Simulation summary

## VGa3 in I4/mmm, Hg substituting for Ga (site 2 of 2), 1 in 27
SevenNet-l3i5 (machine-learned potential) results
substitution energy E$_{sub}$: 1.18 eV

## VAu3 in P63/mmc
r2SCAN results
remark: not the ground state; doubtful: it includes the strain energy of another functional's geometry
heat of formation: -0.02 eV per atom